| formula | system | functional | remark | difference in gas-referenced transition-state energy between the covered and clean surfaces (covered − clean) [eV] |
|---|---|---|---|---|
| reaction Ru(CH3)Cp(CO)2* → Ru(CH3)(CO)2* + (Cp)* on Ru(0001) precovered with 1.9 (Cp) per nm² | 1.59 nm² cell | RPBE//rev-vdW-DF2 | only an estimate, as no saddle converged; the clean surface's value is doubtful; it binds differently on the clean surface | 0.81 |